At the DFT (r2SCAN) level, monoclinic Ir2Pt2Ni (C2/m, #12) (remark: doubtful: it includes the strain energy of another functional's geometry) shows a formation enthalpy of 0.1 eV/atom.